Calculated properties

r2SCAN+rVV10 run on a-Al2O3 (F coverage: 7.2 nm⁻²), reaction HfCl4 → HfCl3* + Cl*, 1.11 nm² supercell (remark: an unconfirmed saddle; one patch of a glass that a learned potential made; the slab has a lower form) finished: Bader charge of the reacting Al atom at the transition state = 2.58 e, Bader charge of the reacting F atom at the transition state = -0.87 e, Bader charge of the reacting Hf atom at the transition state = 2.59 e, Bader charge of the reacting Cl atom at the transition state = -0.81 e